DFT results

uncovered (111) face of iridium, surface Ir atom (bonded to 9 Ir, and to 2 C of the adsorbate; level with the adsorbate-free surface's top heavy atom; one of 3 alike) beside reacted Ru(EtCp)2 (split into C14H17Ru (on Ir) and H (on Ir)), coverage 0.98 × 10¹⁴ cm⁻²
functional: PBEsol ΔSCF on r2SCAN+rVV10 geometries
remark: its lab check passed, but had no case like this; other products may be lower
core-level Ir 4f7/2 binding energy (from the Fermi level, calibrated to one measured line): 60.64 eV
core-level Ir 4f7/2 binding-energy shift (relative to the substrate's own line): -0.17 eV